Calculated properties

We ran DFT-r2SCAN on AgScZrS4 in Imma (for T = 300 K) and found that its phonon thermal conductivity (κ_ph) is 2.3 W m-1 K-1, its isotopically pure lattice thermal conductivity is 2.3 W m-1 K-1, its lattice contribution to the thermal conductivity with 100 nm grains is 1.6 W m-1 K-1, its lattice contribution to the thermal diffusivity is 1.3 mm²/s, its volumetric specific heat at constant volume is 1.71 MJ/(m³ K) and its mode-heat-capacity-weighted average anharmonic linewidth as a percentage of frequency is 2.8.
We ran DFT-r2SCAN on Zr3GeO8 in I-42m (at 600 K) and found that its a-axis phonon thermal conductivity κ_ph is 2.8 W m-1 K-1, its κ_lat (b axis) is 2.8 W m-1 K-1 and its c-axis lattice thermal conductivity is 2.3 W m-1 K-1.
We ran DFT-r2SCAN on CaTaO2N in Pmc21 (at 600 K) and found that its a-axis phonon thermal conductivity κ_ph is 2.5 W m-1 K-1, its κ_lat (b axis) is 2.1 W m-1 K-1 and its c-axis lattice thermal conductivity is 2.9 W m-1 K-1.
When CsSnSe3 in P-1 (for T = 300 K) is calculated with r²SCAN+rVV10, the a-axis phonon thermal conductivity κ_ph is 1.1 W m-1 K-1, the κ_lat (b axis) is 0.44 W m-1 K-1 and the c-axis lattice thermal conductivity is 0.73 W m-1 K-1.
We ran DFT-r2SCAN on KNaSi2O5 in P21/c (for T = 300 K) and found that its phonon thermal conductivity (κ_ph) is 2.0 W m-1 K-1, its isotopically pure lattice thermal conductivity is 2.1 W m-1 K-1, its lattice contribution to the thermal conductivity with 100 nm grains is 1.8 W m-1 K-1, its lattice contribution to the thermal diffusivity is 0.97 mm²/s, its volumetric specific heat at constant volume is 2.12 MJ/(m³ K) and its mode-heat-capacity-weighted average anharmonic linewidth as a percentage of frequency is 3.0.
When Sr2LaSbO6 in P21/c (for T = 600 K) is calculated with DFT-r2SCAN, the a-axis phonon thermal conductivity κ_ph is 1.4 W m-1 K-1, the κ_lat (b axis) is 1.4 W m-1 K-1 and the c-axis lattice thermal conductivity is 1.4 W m-1 K-1.
When Bi2MgO6 in P42/mnm (at 300 K) is calculated with DFT-r2SCAN, the phonon thermal conductivity (κ_ph) is 13 W m-1 K-1, the isotopically pure lattice thermal conductivity is 13 W m-1 K-1, the lattice contribution to the thermal conductivity with 100 nm grains is 7.2 W m-1 K-1, the lattice contribution to the thermal diffusivity is 5.3 mm²/s, the volumetric specific heat at constant volume is 2.54 MJ/(m³ K) and the mode-heat-capacity-weighted average anharmonic linewidth as a percentage of frequency is 1.2.
We ran DFT-r2SCAN on Ba3Te2O9 in P63/mmc (for T = 300 K) and found that its a-axis phonon thermal conductivity κ_ph is 2.0 W m-1 K-1, its κ_lat (b axis) is 2.0 W m-1 K-1 and its c-axis lattice thermal conductivity is 2.3 W m-1 K-1.
We ran DFT-r2SCAN on BiAlRhO6 in P-31c (for T = 300 K) and found that its a-axis phonon thermal conductivity κ_ph is 13 W m-1 K-1, its κ_lat (b axis) is 13 W m-1 K-1 and its c-axis lattice thermal conductivity is 11 W m-1 K-1.
We ran r²SCAN+rVV10 on Mn3PSe8 in R-3m (for T = 300 K) and found that its phonon thermal conductivity (κ_ph) is 15 W m-1 K-1, its isotopically pure lattice thermal conductivity is 15 W m-1 K-1, its lattice contribution to the thermal conductivity with 100 nm grains is 8.0 W m-1 K-1, its lattice contribution to the thermal diffusivity is 8.1 mm²/s, its volumetric specific heat at constant volume is 1.81 MJ/(m³ K) and its mode-heat-capacity-weighted average anharmonic linewidth as a percentage of frequency is 0.81.
When LiCu2AsS4 in I-42m (for T = 300 K) is calculated with DFT-r2SCAN, the a-axis phonon thermal conductivity κ_ph is 4.7 W m-1 K-1, the κ_lat (b axis) is 4.7 W m-1 K-1 and the c-axis lattice thermal conductivity is 5.0 W m-1 K-1.
When rhombohedral GaF3 (for T = 600 K) is calculated with DFT-r2SCAN, the a-axis phonon thermal conductivity κ_ph is 4.8 W m-1 K-1, the κ_lat (b axis) is 4.8 W m-1 K-1 and the c-axis lattice thermal conductivity is 7.1 W m-1 K-1.
When YAlTeO6 in P-31c (for T = 600 K) is calculated with DFT-r2SCAN, the phonon thermal conductivity (κ_ph) is 5.6 W m-1 K-1, the isotopically pure lattice thermal conductivity is 5.6 W m-1 K-1, the lattice contribution to the thermal conductivity with 100 nm grains is 4.3 W m-1 K-1, the lattice contribution to the thermal diffusivity is 1.8 mm²/s, the volumetric specific heat at constant volume is 3.16 MJ/(m³ K) and the mode-heat-capacity-weighted average anharmonic linewidth as a percentage of frequency is 2.0.
We ran r²SCAN+rVV10 on Rb2CeSc2S6 in C2/m (for T = 300 K) and found that its phonon thermal conductivity (κ_ph) is 2.1 W m-1 K-1, its isotopically pure lattice thermal conductivity is 2.1 W m-1 K-1, its lattice contribution to the thermal conductivity with 100 nm grains is 1.6 W m-1 K-1, its lattice contribution to the thermal diffusivity is 1.5 mm²/s, its volumetric specific heat at constant volume is 1.41 MJ/(m³ K) and its mode-heat-capacity-weighted average anharmonic linewidth as a percentage of frequency is 1.8.
We ran DFT-r2SCAN on calcite LuBO3 (for T = 600 K) and found that its a-axis phonon thermal conductivity κ_ph is 4.3 W m-1 K-1, its κ_lat (b axis) is 4.3 W m-1 K-1 and its c-axis lattice thermal conductivity is 4.5 W m-1 K-1.
We ran r²SCAN+rVV10 on αII-VO(PO4) (for T = 600 K) and found that its a-axis phonon thermal conductivity κ_ph is 6.6 W m-1 K-1, its κ_lat (b axis) is 6.6 W m-1 K-1 and its c-axis lattice thermal conductivity is 1.5 W m-1 K-1.
When Si2Te3 in P-31m (at 300 K) is calculated with r²SCAN+rVV10, the a-axis phonon thermal conductivity κ_ph is 4.5 W m-1 K-1, the κ_lat (b axis) is 4.5 W m-1 K-1 and the c-axis lattice thermal conductivity is 0.99 W m-1 K-1.
When MnZr(AsO4)2 in I-4m2 (for T = 300 K) is calculated with r²SCAN+U, the a-axis phonon thermal conductivity κ_ph is 6.4 W m-1 K-1, the κ_lat (b axis) is 6.4 W m-1 K-1 and the c-axis lattice thermal conductivity is 7.9 W m-1 K-1.
We ran r²SCAN+rVV10 on orthorhombic PdS2 (for T = 300 K) and found that its phonon thermal conductivity (κ_ph) is 23 W m-1 K-1, its isotopically pure lattice thermal conductivity is 24 W m-1 K-1, its lattice contribution to the thermal conductivity with 100 nm grains is 11 W m-1 K-1, its lattice contribution to the thermal diffusivity is 12 mm²/s, its volumetric specific heat at constant volume is 1.90 MJ/(m³ K) and its mode-heat-capacity-weighted average anharmonic linewidth as a percentage of frequency is 0.57.
When BiAu3O6 in C2/m (at 300 K) is calculated with DFT-r2SCAN, the a-axis phonon thermal conductivity κ_ph is 3.4 W m-1 K-1, the κ_lat (b axis) is 4.9 W m-1 K-1 and the c-axis lattice thermal conductivity is 2.2 W m-1 K-1.
When Li2NiO3 in C2/m (for T = 600 K) is calculated with r²SCAN+U, the a-axis phonon thermal conductivity κ_ph is 6.8 W m-1 K-1, the κ_lat (b axis) is 6.4 W m-1 K-1 and the c-axis lattice thermal conductivity is 4.1 W m-1 K-1.
When Ca2PtO4 in Cmmm (at 300 K) is calculated with DFT-r2SCAN, the a-axis phonon thermal conductivity κ_ph is 14 W m-1 K-1, the κ_lat (b axis) is 13 W m-1 K-1 and the c-axis lattice thermal conductivity is 43 W m-1 K-1.
When Ba4ZrSe6 in R-3c (for T = 600 K) is calculated with r²SCAN+rVV10, the a-axis phonon thermal conductivity κ_ph is 0.64 W m-1 K-1, the κ_lat (b axis) is 0.64 W m-1 K-1 and the c-axis lattice thermal conductivity is 0.84 W m-1 K-1.
We ran DFT-r2SCAN on BaRu6O12 in P4/n (at 300 K) (remark: metallic, and in good metals electrons carry most of the heat; the lattice part leaves out scattering by electrons, so may be too high) and found that its a-axis phonon thermal conductivity κ_ph is 3.9 W m-1 K-1, its κ_lat (b axis) is 3.9 W m-1 K-1 and its c-axis lattice thermal conductivity is 8.8 W m-1 K-1.